Calculated properties

rev-vdW-DF2 predicts that ordered Sn0.125Ge0.875Se (space group Cm) (uniaxially strained by +2% along [100], zero transverse strain) has a mean nearest-neighbour (NN) spacing of 2.604 Å, a shortest bond length from Sn to its first coordination sphere of 2.797 Å and a maximum first-shell Sn–neighbour separation r_max of 2.812 Å.